| crystal | symmetry | system | functional | remark | result |
|---|---|---|---|---|---|
| orthorhombic Rb2SbF5 (rubidium pentafluoroantimonate) | Cmcm | (001) slab, 16.9 Å thin film | DFT (PBEsol) | - | ionisation energy 5.97 eV |
| RbNaMg2P2 | P4mm | neutral Na vacancy, 24-atom cell | HSE06 hybrid DFT | - | calculated width of the largest electronic gap close to E_F 1.777 eV; calculated energy gap between occupied and unoccupied states 0.000 eV; maximum site-projected spin moment 0.090 Bohr magnetons |
| tetragonal Sn2TiO4 (tin titanium oxide) | P4_2/mbc | substitutional Ni on the Sn site (Ni_Sn), on 1 of 8 sublattice sites | PBEsol+U | - | cell spin magnetic moment 2 Bohr magnetons; maximum site-projected spin moment 1.743 Bohr magnetons |
| 1T-SnSe2 | P-3m1 | V substituting for Sn, 11.1% V | r2SCAN+D3(BJ) | - | calculated energy gap between occupied and unoccupied states 0.000 eV |
| Cu2SiTe3 | Fdd2 | (010) surface, 12.5 Å film | DFT (PBEsol) | doubtful: the gap is so narrow that the bands may be crossed or inverted | calculated band gap 0.04 eV |
| hexagonal Zr4InN3 (zirconium indium nitride) | P6_3/mmc | neutral vacant Zr site (Va_Zr) (3-fold site), supercell size: 48 atoms, reference: pure elements | DFT-LDA | doubtful: it includes the strain energy of another functional's geometry | E_form 3.77 eV |
| Ba2MgAu3Zn4 | P-4m2 | neutral Au vacancy (4-fold site), 30-atom cell, from the pure elements | HSE06 hybrid DFT | doubtful: it includes the strain energy of another functional's geometry | E_form 1.71 eV |
| ScZr2N3 (scandium zirconium nitride) | - | thin film exposing the (10-10) face, ~11 Å thick ({211} of the parent cubic lattice), outermost N replaced by P | BEEF-vdW | - | near-Fermi-level density of states (DOS, window half-width ≈ 0.2 eV) 0.434 states/eV per atom |
| monoclinic SrO2 (strontium peroxide) | C2/c | - | HISS | - | calculated band gap 6.18 eV |
| monoclinic Co-Pd-Ni-Pt compound Co2Pd4NiPt | Pm | - | PBEsol+DMFT | - | calculated band gap 0.00 eV |
| trigonal Rh-Co compound RhCo | P-3m1 | - | HSE06 hybrid DFT | doubtful: the cells may be in different spin or electronic states, so their differences needn't come from the stated change | near-Fermi-level density of states (DOS, window half-width ≈ 0.2 eV) 0.510 states/eV per atom; spin polarisation of the electronic states near the Fermi level -20.04 %; maximum site-projected spin moment 2.192 Bohr magnetons |
| tetragonal Ti-Mo-Cu compound Ti5MoCu2 | I4/mmm | (100) slab, 8.9 Å thin film | DFT (PBEsol) | - | near-Fermi-level density of states (DOS, window half-width ≈ 0.2 eV) 1.410 states/eV per atom |
| rhombohedral Ti4NbC3N2 | R-3m | substitutional vanadium on the Ti site (site 1 of 2), on 1 of 16 sublattice sites | r2SCAN meta-GGA | - | substitution energy E_sub 1.40 eV |
| In8Te5SeS2 | - | two-dimensional crystal | DFT (PBEsol) | doubtful | ionisation energy 5.50 eV |
| tetragonal ScAsS | P4/nmm | (100) slab, 5.5 Å thin film | r2SCAN+D3(BJ)-ATM | doubtful | E_vac − E_F 4.99 eV |
| monoclinic Al2Ga4Te3S3 | Cm | - | HSE06+D3 | - | mean atomic volume 26.3 Å³/atom |
| monoclinic Cd5HgSe4Te2 | Cm | - | DFT (PBEsol) | - | calculated energy gap between occupied and unoccupied states 0.059 eV |
| MnP-type IrSi | Pnma | (110) surface, 5.6 Å film | DFT-LDA | - | near-Fermi-level density of states (DOS, window half-width ≈ 0.2 eV) 0.590 states/eV per atom |
| ScPd2In2 | P-3m1 | (0001) surface, 16.4 Å film | DFT (PBEsol) | - | near-Fermi-level density of states (DOS, window half-width ≈ 0.2 eV) 0.406 states/eV per atom |
| monoclinic In5S7 (indium sulfide) | C2/m | - | DFT (PBEsol) | - | near-Fermi-level density of states (DOS, window half-width ≈ 0.4 eV) 0.152 states/eV per atom |
| triclinic Sn3Ge2S5Se5 | P1 | substitutional Te on the S site (Te_S) (site 2 of 5), on 1 of 10 sublattice sites | optB88-vdW | doubtful: it includes the strain energy of another functional's geometry | substitution energy E_sub 0.77 eV |
| β-Ti3Au | Pm-3n | Ru substituting for Ti, 1 in 24 | DFT (PBEsol) | - | near-Fermi-level density of states (DOS, window half-width ≈ 0.4 eV) 0.989 states/eV per atom |
| monoclinic Al4PAsBiSb | Pm | - | HSE06 hybrid DFT | - | calculated band gap 0.72 eV |
| Sn2Ge4SeTe5 | P1 | neutral Te vacancy (site 5 of 5), 24-atom cell, from the pure elements | r2SCAN meta-GGA | doubtful: it includes the strain energy of another functional's geometry | E_form 1.01 eV |
| tetragonal Au-Zn-In compound Au2Zn2In | I4/mmm | - | DFT (PBEsol) | - | lowest ω_opt(Γ) (< 0 if imaginary) 56.19 cm-1 |
| Co6PdNi | P3m1 | - | HSE06 hybrid DFT | doubtful: it includes the strain energy of another functional's geometry | E_f -0.03 eV per atom |
| Sr2IrNiO6 | I4/m | (100) surface, 10.9 Å film | MACE-MPA-0 (machine-learned potential) | - | surface energy γ 1.10 J/m2 |
| CaGa2As2 | P63/mmc | - | r2SCAN meta-GGA | - | lattice parameter along the a axis 3.976 Å; lattice constant c 16.72 Å |
| cubic KNa2P (potassium sodium phosphide) | Fm-3m | (110) slab, 5.1 Å thin film | SCAN+rVV10 | - | ionisation energy 2.35 eV |
| rhombohedral V-Cr compound V3Cr4 | R-3 | substitutional Sn on the vanadium site (Sn_V), on 1 of 12 sublattice sites | DFT (PBEsol) | - | near-Fermi-level density of states (DOS, window half-width ≈ 0.4 eV) 0.901 states/eV per atom |
| cubic Mn-Ir-Al compound Mn2IrAl | F-43m | (110) slab, 8.3 Å thin film | DFT-LDA | - | near-Fermi-level density of states (DOS, window half-width ≈ 0.2 eV) 1.041 states/eV per atom; spin polarisation of the electronic states near the Fermi level -38.81 %; maximum site-projected spin moment 3.966 Bohr magnetons |
| Cs2CaCl2I2 | I4/mmm | - | r2SCAN meta-GGA | - | calculated band gap 4.98 eV |